Computed values

CaAgSn (space group #62)
functional: r²SCAN
incompressibility: 56 GPa

GaNb3N4 (space group #221)
functional: PBEsol
incompressibility: 288 GPa

Ra3CdO4 (space group #167)
functional: r²SCAN
incompressibility: 68 GPa

Th6Mn23-type Lu6Fe23
functional: r²SCAN
incompressibility: 130 GPa

U2PtC2 (space group I4/mmm)
functional: r²SCAN
incompressibility: 159 GPa

PrNi2B2C (space group #139)
functional: r²SCAN
incompressibility: 180 GPa

elpasolite cesium sodium indium chloride
functional: r²SCAN
incompressibility: 23 GPa

Ba2Zn6Ge3 (space group #189)
functional: r²SCAN
incompressibility: 54 GPa

Ti3Cu2O (space group #213)
functional: r²SCAN
incompressibility: 164 GPa

Hg4SeS3 (space group #31)
functional: r²SCAN
incompressibility: 56 GPa

Zr3SiO8 (space group P-43m)
functional: r²SCAN
incompressibility: 241 GPa

Lu3P2Se (space group #164)
functional: r²SCAN
incompressibility: 93 GPa

NbV2P (space group #63)
functional: r²SCAN
incompressibility: 215 GPa

Sr4V4O11 (space group #12)
functional: r²SCAN
incompressibility: 125 GPa

Sc2CoCuSn2 (space group Pmc21)
functional: PBEsol
incompressibility: 107 GPa

ScHf2N2 (space group Immm)
functional: r²SCAN
incompressibility: 179 GPa

SbB3O6 (space group #5)
functional: r²SCAN
incompressibility: 59 GPa

BaPd2Al (space group #59)
functional: r²SCAN+rVV10
incompressibility: 58 GPa

RbNbTeO6 (space group Imma)
functional: r²SCAN
incompressibility: 124 GPa

CaAs3 (space group #2)
functional: r²SCAN
incompressibility: 46 GPa

Cu3HgTe2 (space group C2/m)
functional: r²SCAN+rVV10
incompressibility: 26 GPa

K4MgF6 (space group #167)
functional: r²SCAN+rVV10
incompressibility: 40 GPa

K2CdSiO4 (space group #29)
functional: r²SCAN
incompressibility: 58 GPa

Ra2Mg(BO3)2 (space group R-3m)
functional: r²SCAN
incompressibility: 89 GPa